Ta (Im-3m), randomly placed Sb atoms on Ta sites, 12.0 per 100 lattice sites, atoms at rest, averaged over directions
functional: PBEsol + Kubo-Greenwood
residual electrical resistivity: 83.6 μΩ-cm
ρ_res/c (c = defect concentration): 7.0 μΩ cm per % of sites

layer of atomic O on the Si-terminated C49-TiSi2(021) surface, axes a < c < b, 9.8 O atoms/nm²
functional: r²SCAN+rVV10 on rescaled rev-vdW-DF2 geometries
remark: the same calculation in rev-vdW-DF2 missed its lab check on pure metals; the real surface would probably be partly covered by its own adatoms; the layer reconstructs the surface, and other reconstructions may be lower
⟨E_ads⟩ per O, reference H2O(g) − H2(g), negative if exothermic: -1.38 eV